{"formula": "hexagonal Ru", "sg": "P6_3/mmc", "case": "cleavage fracture on a (0001) plane decorated with Sn_Ru substitutional defects, Γ_Sn = 3.95 nm⁻² (1 per 4 primitive 2D cells), cell charge q = 0, cleaved between atomic planes spaced by 2.13 Å", "xc": "PBEsol on rescaled r2SCAN geometries", "remark": "not checked against measurements; may be of another magnetic state", "change in the rigid work of separation per Sn atom (from the pure crystal's) [eV]": -1.89, "peak traction (in rigid separation, estimated at r2SCAN's peak opening) [GPa]": 35.1, "relative change in the peak traction (from the pure crystal's, estimated at r2SCAN's peak opening) [%]": -16.6}